First-principles data

Compound; Symmetry; Case; Functional; Result
Sn3HfS8; C2/m, No. 12; ε_biax = +1.5% in the (100) plane; r²SCAN+D3(BJ); "first-shell S bond distance (max.) 2.602 angstrom; relative change in the (100) interplanar spacing -1.096 %"
Zn2Hg2S2TeSe; Pm; -0.5% biaxial strain in the (001) plane; DFT-PBE; "first-shell S bond distance (max.) 2.616 angstrom; relative change in the (001) interplanar spacing 0.461 %"
TiSO5; Pnma, No. 62; -; DFT-PBE; first-shell S bond distance (max.) 1.489 angstrom
PtZrS4; P2/c, No. 13; at 4 GPa; PBE+D3(BJ); "first-shell S bond distance (max.) 2.557 angstrom; relative volume variation -8.051 %"
In6TeSSe4; Cm; -2.4% biaxial strain in the (001) plane; PBE+D3(BJ); "first-shell S bond distance (max.) 2.594 angstrom; relative change in the (001) interplanar spacing 5.643 %"
ordered GeS0.125Se0.875; Pm, No. 6; ε_biax = +2.4% in the (001) plane; rev-vdW-DF2; "first-shell S bond distance (max.) 2.510 angstrom; relative change in the (001) interplanar spacing -0.958 %"
InS; Pnnm, No. 58; ε_biax = +1.2% in the (100) plane; DFT-PBE; "first-shell S bond distance (max.) 2.587 angstrom; relative change in the (100) interplanar spacing -2.559 %"
TaTlS3; Pnma, No. 62; ε_[100] = +2.25%, uniaxial; DFT-r2SCAN; "first-shell S bond distance (max.) 2.768 angstrom; ⟨ε⊥⟩ -0.774 %"
Pb2STe; C2/m; +3% uniaxial strain along [001]; DFT-PBEsol; "first-shell S bond distance (max.) 3.112 angstrom; ⟨ε⊥⟩ -0.942 %"
SnSr2S4; Ama2, No. 40; ε_biax = +2.4% in the (010) plane; DFT-PBEsol; "first-shell S bond distance (max.) 2.431 angstrom; relative change in the (010) interplanar spacing -1.849 %"
ordered InTe0.5S0.5; Ima2, No. 46; ε_[100] = +2%, uniaxial; DFT-r2SCAN; "first-shell S bond distance (max.) 2.505 angstrom; ⟨ε⊥⟩ -0.524 %"
ordered PbS0.875Se0.125; P2/m, No. 10; ε_biax = +0.75% in the (001) plane; DFT-r2SCAN; "first-shell S bond distance (max.) 3.017 angstrom; relative change in the (001) interplanar spacing -0.794 %"
SnWS4; Imma; -; DFT-PBE; first-shell S bond distance (max.) 2.684 angstrom
Cd7S3Se2Te2; Imm2, No. 44; ε_biax = -0.5% in the (010) plane; DFT-PBE; "first-shell S bond distance (max.) 2.608 angstrom; relative change in the (010) interplanar spacing 0.459 %"
demicheleite-(Cl) (BiSCl); -; ε_[001] = +3%, uniaxial; PBE+D3(BJ); "first-shell S bond distance (max.) 2.715 angstrom; ⟨ε⊥⟩ -1.002 %"
ordered PdSe1.5S0.5; P21, No. 4; ε_[010] = -0.5%, uniaxial; rev-vdW-DF2; "first-shell S bond distance (max.) 2.384 angstrom; ⟨ε⊥⟩ 0.357 %"
ordered GeS0.5Te0.5; Cm, No. 8; at 4 GPa; DFT-r2SCAN; "first-shell S bond distance (max.) 2.537 angstrom; relative volume variation -9.877 %"
TaMo2ReS8; Pmm2; -; PBE+D3(BJ); first-shell S bond distance (max.) 2.446 angstrom
CrLiS2; C2/m, No. 12; ε_biax = +0.8% in the (001) plane; DFT-PBEsol; "first-shell S bond distance (max.) 2.576 angstrom; relative change in the (001) interplanar spacing -0.484 %"
insoluble anhydrite (CaSO4); -; ε_[100] = -0.8%, uniaxial; DFT-r2SCAN; "first-shell S bond distance (max.) 1.475 angstrom; ⟨ε⊥⟩ 0.097 %"
ordered GeS0.5Se0.5; Pm, No. 6; ε_biax = +2% in the (001) plane; r²SCAN+rVV10; "first-shell S bond distance (max.) 2.473 angstrom; relative change in the (001) interplanar spacing -1.099 %"
TiSnS4; Imma; +1.5% biaxial strain in the (100) plane; DFT-PBE; "first-shell S bond distance (max.) 2.653 angstrom; relative change in the (100) interplanar spacing -0.528 %"
SnTiS2Se2; C2/m, No. 12; ε_[010] = +3%, uniaxial; PBE+D3(BJ); "first-shell S bond distance (max.) 2.618 angstrom; ⟨ε⊥⟩ -1.037 %"
SnCe2S5; Pbam, No. 55; ε_biax = +1% in the (100) plane; DFT (LDA); "first-shell S bond distance (max.) 2.777 angstrom; relative change in the (100) interplanar spacing -0.786 %"